Calculated properties

| compound | symmetry | case | method | remark | result |
|---|---|---|---|---|---|
| ordered Hf0.25Zr0.75O2 | Pmm2 | Nb on the Zr site (Nb_Zr) (site 2 of 2), sublattice concentration 1/12 | RPBE | - | total spin magnetic moment of the cell 1 Bohr magnetons; maximum local spin moment 0.742 Bohr magnetons |
| cubic perovskite SrSiO3 | - | neutral vacancy on the Si sublattice (V_Si), 40-atom supercell | r²SCAN | doubtful: the moment doesn't fit the electron count, so bands are partly filled on this k-mesh | total spin magnetic moment of the cell 2.956 Bohr magnetons; maximum local spin moment 0.194 Bohr magnetons |
| demicheleite-(Cl) (BiSCl) | - | neutral vacancy on the Cl sublattice (V_Cl), 24-atom supercell | PBE+D4 | doubtful | total spin magnetic moment of the cell 0.327 Bohr magnetons; maximum local spin moment 0.091 Bohr magnetons |
| Ge2SiN4 | Pm | O on the N site (O_N) (site 2 of 8), O doping level: 12.5% | AM05 | - | total spin magnetic moment of the cell 0.955 Bohr magnetons; maximum local spin moment 0.302 Bohr magnetons |
| ordered Sn0.5Ge0.5O2 | P-3m1 | neutral vacancy on the Ge sublattice (V_Ge), 24-atom supercell | rVV10 | - | total spin magnetic moment of the cell 4 Bohr magnetons; maximum local spin moment 0.456 Bohr magnetons |
| ordered GaP0.5Sb0.5 | R3m | S on the P site (S_P) (site 1 of 2), S doping level: 25% | PBE | doubtful | total spin magnetic moment of the cell 0.102 Bohr magnetons; maximum local spin moment 0.034 Bohr magnetons |
| ZnIn2S4 | - | Cu substituting for Zn in a sheet, under +1.2% of biaxial strain in its plane, 1 in 4 | PBE+D3(BJ) | doubtful: the moment doesn't fit the electron count, so bands are partly filled on this k-mesh | total spin magnetic moment of the cell 0.778 Bohr magnetons; maximum local spin moment 0.252 Bohr magnetons |
| WMoSe4 | P-1 | Sb substituting for Mo, 1 in 4 | r²SCAN+rVV10 | doubtful | total spin magnetic moment of the cell 1 Bohr magnetons |
| InGa3Te2Se2 | P3m1 | P substituting for Se (next to 3 Ga), 1 in 8 | PBE+D3(BJ) | doubtful | total spin magnetic moment of the cell 0.201 Bohr magnetons; maximum local spin moment 0.022 Bohr magnetons |
| NaLiGe2Si2N6 | Cm | C on the N site (C_N) (next to 2 Ge), C doping level: 8.33% | PBE | - | total spin magnetic moment of the cell 1 Bohr magnetons; maximum local spin moment 0.410 Bohr magnetons |
| ZnSn3O4 | I4mm | Ga on the Zn site (Ga_Zn), sublattice concentration 1/4 | LDA+U | - | total spin magnetic moment of the cell 0.927 Bohr magnetons; maximum local spin moment 0.221 Bohr magnetons |
| Al3GaO6 | Cm | Zn substituting for Al (site 1 of 3), 1 in 9 | PBEsol | - | total spin magnetic moment of the cell 1 Bohr magnetons; maximum local spin moment 0.121 Bohr magnetons |